Simulation summary

| crystal | symmetry | case | method | remark | formation energy [eV per atom] |
|---|---|---|---|---|---|
| Ge2InSbTe5 | P-3m1 | P-3m1 order with 33% unlike pairs | rev-vdW-DF2 | - | -0.13 |
| Au$_{8}$Sb$_{3}$As | No. 99 | - | PBEsol | - | 0.05 |
| Ag2PdSn | Pmmn | - | PBE | doubtful: it includes the strain energy of another functional's geometry | -0.12 |
| Na2AgBiSb2 | P-4m2 | - | RPBE | - | -0.18 |
| Hf$_{2}$Se$_{3}$Te | No. 164 | P$\bar{3}$m1 ordered phase, 25% dissimilar pairs | r2SCAN+rVV10 | doubtful: it includes the strain energy of another functional's geometry | -1.39 |
| scheelite-type YAsO$_{4}$ | - | - | PBEsol | - | -2.48 |
| SrSnP | No. 129 | - | PBE | - | -0.76 |
| SrZnSn2O6 | P4/mmm | - | SevenNet-0 (machine-learned potential) | - | -1.55 |